DFT results

[rev-vdW-DF2] adsorbed CH₃NHCCH on θ-CuAl₂(101) with mixed Al/Cu termination (remark: this method missed its lab check): adsorption energy (negative if bound) = -2.65 eV, formation energy (against CH4(g), NH3(g) and H2(g)) = 3.32 eV